Calculated properties

SevenNet-0 (machine-learned potential) predicts that Cu4SiGeTe6 [Cm] has a G_Hill of 8.48 GPa, a modulus of elasticity (Hill average) of 24.08 GPa, an ω_max(Γ) of the simulation cell of 316.6 cm^-1, a Cu2GeTe3–Cu2SiTe3 mixing energy (Imm2 endmembers as reference) of -0.348 meV per atom, a VRH Poisson's ratio of 0.419 and a polycrystalline longitudinal sound velocity of 3.267 km/s.

SevenNet-l3i5 (machine-learned potential) gives hexagonal Cu3Ta4 [P6/mmm] a G_Hill of 59.57 GPa, a modulus of elasticity (Hill average) of 160.8 GPa, a single-crystal elastic constant C11 of 265.5 GPa, a single-crystal elastic constant C12 of 146.1 GPa, a single-crystal elastic constant C13 of 117.4 GPa and a single-crystal elastic constant C33 of 310.4 GPa.